[MACE-MPA-0 (machine-learned potential)] Sn5Si10C [P3m1]: formation energy per atom = 0.24 eV per atom
[DFT-r2SCAN] AgAu3Bi4O8 [Imm2]: formation energy per atom = -0.84 eV per atom
[mBEEF] Cs2AlH5 [P4/mmm]: formation energy per atom = -0.30 eV per atom
[DFT-HSE06] La2Au4AgSn3 [P-4m2]: formation energy per atom = -0.63 eV per atom
[mBEEF] Ti3NbMn4 [C2/m] (remark: doubtful: it includes the strain energy of another functional's geometry): formation energy per atom = -0.08 eV per atom
[PET-OMat-S+D3(BJ) (machine-learned potential)] ZrSe2 [R-3m]: formation energy per atom = -1.33 eV per atom
[PET-OMat-S (machine-learned potential)] Co3Mn2Pd2Ni [P-4m2]: formation energy per atom = 0.02 eV per atom
[WC] CsY2TlS4 [P-6m2]: formation energy per atom = -1.90 eV per atom